Computed values

compound & space group & case & method & remark & result \\
\hline
SbAsTe2Se & P3m1 & - & r²SCAN+rVV10 & - & enthalpy of formation -0.11 eV per atom \\
VCr & Fd$\bar{3}$m & - & r2SCAN & - & calculated bandgap 0.00 eV \\
Ba4Sr4PbFe4Hf2O16Br6 & P2/m & - & r²SCAN+U & - & maximum local moment m$_{max}$ 3.82 μ_B; magnetisation μ$_{0M}$ 0.00 T; lowest energy among non-FM spin configurations, referenced to FM -166 meV per magnetic atom \\
ZnGa$_{2}$GeO$_{6}$ & R3 & - & r2SCAN & - & G-modulus 100 GPa; elastic modulus (E) 263 GPa \\
TmY$_{7}$Ac$_{8}$O$_{24}$ & P$\bar{1}$ & - & r2SCAN & 4f moments left out & net magnetic moment μ 0.00 Bohr magnetons per atom \\
Hf$_{4}$NbOsBi$_{2}$ & I4/mcm & - & r2SCAN & - & mass density 13.67 g/cm³; energy above the lowest-energy combination of other phases 47 meV atom⁻¹; cohesive energy of the solid 5.88 eV per atom; N(E$_{F}$) 0.70 per eV per atom \\
ZnGaTiN$_{3}$ & P2$_{1}$ & - & at 0 K, r²SCAN & - & largest linear electro-optic coefficient at constant strain 3.60 pm/V; highest ratio of constant-strain n³r to relative permittivity along the field 4.42 pm/V; maximum clamped electro-optic figure of merit n³r 63.9 pm/V \\
ordered MgTe$_{0.75}$S$_{0.25}$ & P3m1 & - & r²SCAN+rVV10 & - & enthalpy of formation -1.14 eV per atom \\
Rb2CdZn2Se4 & Ibam & - & r²SCAN with the gap of HSE06, with independent particles & - & imaginary refractive index k of the film at 193 nm 1.63; index of refraction of the film at 193 nm 2.18 \\
Rb$_{2}$Zn$_{2}$P$_{2}$Cl & I4/mmm & - & PBEsol & - & K$_{0}$ 33 GPa \\
LiSc$_{3}$C & Pm$\bar{3}$m & (310)-oriented surface & r2SCAN & - & surface energy σ 1.25 J/m^2 \\
NaHf$_{3}$Pt$_{3}$CuSn$_{2}$Sb$_{2}$ & R3m & - & r2SCAN & - & net magnetic moment μ 0.00 Bohr magnetons per atom \\
Hg2TlBi2 & I4/mmm & - & r²SCAN+rVV10 & - & charge-current spin polarization P$_{j}$ (majority spin positive) 0.00 %; rms Fermi velocity 9.55 10⁵ m/s; smallest unscreened plasma frequency for any polarisation direction 3.83 eV; ρ × λ 13.5 10⁻¹⁶ Ω m²; resistivity × electron MFP, best axis 10.7 10⁻¹⁶ Ω m²; product of bulk resistivity and mean free path along the least favourable axis 29.1 10⁻¹⁶ Ω m² \\
SmAcBe$_{2}$O$_{5}$ & P2$_{1}$/c & - & r²SCAN, of the electrons alone, at long wavelengths & - & optical anisotropy Δn 0.065; optical index n 2.004 \\
ordered Sn$_{0.5}$Si$_{0.5}$O$_{2}$ & I4$_{1}$/amd & - & DD-r²SCANH with spin-orbit coupling & - & calculated bandgap 5.77 eV \\
MgHf$_{2}$TiN$_{4}$ & R$\bar{3}$m & - & r2SCAN & - & mass density 9.25 g/cm³; energy above the lowest-energy combination of other phases 37 meV atom⁻¹; cohesive energy of the solid 6.57 eV per atom; N(E$_{F}$) 0.24 per eV per atom \\